Calculated properties

crystal & space group & case & functional & remark & result \\
\hline
YPd2ZnGa2 & #164 & (11-20) facet, d_slab = 8.5 Å & r²SCAN+SOC & - & vacuum work function 4.3 eV \\
RbAu2PSe4 & I222 & (001) surface, 13.1 Å film & DFT (PBEsol) & - & valence band maximum below the vacuum level 5.1 eV \\
CdHg2S3 & #36 & (100) facet, d_slab = 18.6 Å & rSCAN & doubtful: it includes the strain energy of another functional's geometry & specific surface energy 0.2 J m-2 \\
ScRu2Ge2 & I4/mmm & neutral Ru vacancy, 25-atom cell, from the pure elements & DFT (PBEsol) & - & E_f 1.0 eV \\
Ir8Pd & #139 & (001) facet, d_slab = 3.8 Å & DFT (PBEsol) & - & DOS near E_F (about ±0.2 eV) 1.850 states/eV per atom \\
NpOSe & #129 & - & PBEsol+SOC & doubtful & DOS near E_F (about ±0.4 eV) 1.457 states/eV per atom \\
Ag4Al5 & #139 & - & PET-OMat-S (machine-learned potential) & - & elastic constant C11 88.84 GPa; elastic constant C12 101.2 GPa; elastic constant C13 71.12 GPa; elastic constant C33 119.5 GPa; elastic constant C44 -0.26 GPa \\
CsLi3Ta2Nb2S12 & #12 & - & DFT (r2SCAN) & doubtful: the cell and its end members may not have kept one structure & ΔE_mix vs. Im-3 CsLi3Ta4S12 and Im-3 CsLi3Nb4S12 -0.379 meV atom⁻¹ \\
Mg2NbIr & F-43m & (110) surface, 13.5 Å film & r²SCAN+rVV10 & - & vacuum work function 4.0 eV \\
Mg2VIn3S8 & #166 & neutral interstitial Mg, cell size N_atoms = 28 & PBEsol+DMFT & - & maximum long-time d-shell magnetic moment in the paramagnetic phase 2.925 μB; largest instantaneous d-shell magnetic moment 3.069 μB \\
Co10InRh3Ni2 & #6 & - & DFT (PBEsol) & - & average distance from In to its 12 nearest neighbors 2.643 Å; average distance from Rh to its 12 nearest neighbors 2.595 Å \\
MoRu4Co & #187 & (11-20) facet, d_slab = 8.1 Å & r²SCAN+rVV10 & - & DOS near E_F (about ±0.2 eV) 1.025 states/eV per atom; spin polarisation near the Fermi level 1.48 %; highest spin moment of any atom 2.114 μB \\
Zr8Ga4CN3 & P-3m1 & neutral Zr vacancy (site 4 of 4), 48-atom cell, from the pure elements & DFT (PBEsol) & - & E_f 3.9 eV \\
V5S8 & C2/m & Cl substituting for V (site 3 of 3), 1 in 10 & hybrid DFT (HSE06) & doubtful: the cell isn't fully relaxed & DOS near E_F (about ±0.4 eV) 0.074 states/eV per atom; spin polarisation near the Fermi level 96.18 %; total spin moment per cell 14 μB; highest spin moment of any atom 1.914 μB \\
TaOsSb & - & (110)-oriented film, thickness t ≈ 13 Å (ordered-cell indices), Bi substitution at the outermost Sb sites & DFT (PBEsol) & - & avg. NN distance r_NN 2.622 Å; distance between the outermost atomic planes 11.75 Å; substituent–host nearest-neighbor distance in the film 2.885 Å \\
Ti2Ni & #69 & - & hybrid DFT (HSE06) & doubtful: a missing or small moment may come from starting with too little spin, or none & DOS near E_F (about ±0.4 eV) 0.558 states/eV per atom \\
ThCo2P2 & P4/nmm & (100) surface, 8.0 Å film & DFT (PBEsol) & - & specific surface energy 1.7 J m-2 \\
NbFePd14 & P4/mmm & Au substituting for Pd (site 4 of 5), 1 in 28 & HSE12s & - & DOS near E_F (about ±0.4 eV) 0.487 states/eV per atom; spin polarisation near the Fermi level -25.03 %; total spin moment per cell 10.29 μB; highest spin moment of any atom 4.032 μB \\
YAuCuIn & - & (110)-oriented film, thickness of about 10 Å, with substitution of the outermost Au by Cd & DFT (r2SCAN) & - & DOS near E_F (about ±0.2 eV) 0.536 states/eV per atom \\
Fe2Co3Ni4 & #12 & - & SevenNet-l3i5 (machine-learned potential) & doubtful: it relaxed to a cell whose proportions differ from the given one's by over 8% & cell volume per atom 11 Å3/atom \\
Mg3IrCu2 & #164 & (10-10) facet, d_slab = 3.8 Å & TM & doubtful & DOS near E_F (about ±0.2 eV) 0.320 states/eV per atom \\
Cr2MoVN4 & #187 & - & DFT (PBEsol) & - & DOS near E_F (about ±0.4 eV) 0.518 states/eV per atom \\
Co2Ni2GeSi3 & #6 & - & DFT (r2SCAN) & - & a-axis length 5.190 Å; lattice constant b 3.193 Å; lattice constant c 5.800 Å \\
Y3AlO6 & R-3 & neutral Li interstitial, 40-atom cell & TM & doubtful & total spin moment per cell 0.393 μB; highest spin moment of any atom 0.025 μB \\